First-principles data

We ran a mean-field microkinetic model on RPBE//rev-vdW-DF2 (worse than guessing on published processes) on thermal ALD growth of Rh on Rh(111) from alternating pulses of [Rh(Me-amd)(CO)2] and N2O (doses: 10 Pa for 2 s then 100 Pa for 10 s, with 5 s purges, Me-amd: N,N'-dimethylacetamidinate) (remark: this model missed its lab check; the model has no sink for the precursor's carbon, so any that stays limits growth; no sign that the precursor is stable; near this end, growth that counts as self-limited may still rise with the dose) and found that its maximum deposition temperature within the ALD window, scanned from 50 to 400 °C is 175 °C.
We ran a mean-field microkinetic model on r²SCAN+rVV10//rev-vdW-DF2 (worse than guessing on published processes) on thermal atomic layer deposition of ruthenium on Ru(0001) from CpRu(CO)2CH3 followed by O3 and then H2 (doses: 10 Pa for 2 s then 100 Pa for 10 s then 100 Pa for 10 s, with 5 s purges) (remark: this model missed its lab check; the model has no sink for the precursor's carbon, so any that stays limits growth; no sign that the precursor is stable) and found that its maximum deposition temperature within the ALD window, scanned from 50 to 400 °C is 400 °C.
We ran a mean-field microkinetic model on r²SCAN+rVV10//rev-vdW-DF2 (worse than guessing on published processes) on ABC-type thermal ALD of Ir on Ir(211) (A = Ir(CH2CHCH2)3, B = O3, C = H2) (doses: 10 Pa for 2 s then 100 Pa for 10 s then 100 Pa for 10 s, with 5 s purges) (remark: this model missed its lab check; every site acts as a step edge in the model; the precursor already loosens a ligand as it lands; the model has no sink for the precursor's carbon, so any that stays limits growth; no sign that the precursor is stable; near this end, growth that counts as self-limited may still rise with the dose) and found that its maximum deposition temperature within the ALD window, scanned from 50 to 400 °C is 350 °C.